MoHfBa₂O₆ (space group P4/mmm, no. 123) was studied in DFT-HSE06, where its formation energy from the elements equals -2.9 eV atom⁻¹.